ordered Cs₀.₇₅Na₀.₂₅Au (I-43m, cubic) by DFT-r2SCAN -> cell volume per atom 36.9 Å³ per atom
ordered CdSn₀.₅Ge₀.₅P₂ (I-4, tetragonal) by DFT-r2SCAN -> total magnetic moment per atom 0.00 μB/atom